near-interface oxygen vacancy at SiO2/4H-SiC(1-100), 2-coordinated site (all Si) in amorphous SiO2, 2.6 Å away from interface 2 by r2SCAN (remark: one site in one model; one charge is only metastable; the same calculation in HSE06 missed its lab check) → ε(+2/+1) − E_VBM, 4H-SiC -0.05 eV, ε(+2/0) − E_VBM, 4H-SiC -0.29 eV, ε(+1/0) − E_VBM, 4H-SiC -0.53 eV
threefold-coordinated Si atom with one dangling bond and three C neighbours, near the interface between Al2O3 and 4H-SiC(0001), depth 0.9 Å in the 4H-SiC, Al2O3 on Si-face (0001), interface 1 by HSE06 (remark: one site in one model; this method failed its lab check) → ε(+1/0) − E_VBM, 4H-SiC 1.65 eV, EC − E(+1/0) for 4H-SiC 1.49 eV, Fermi level above the amorphous Al2O3 VBM at which charge states +1 and 0 have equal formation energy 3.25 eV, trap level (+1/0) below EC of a-Al2O3 2.19 eV, ε(0/-1) − E_VBM, 4H-SiC 2.55 eV, EC − E(0/-1) for 4H-SiC 0.59 eV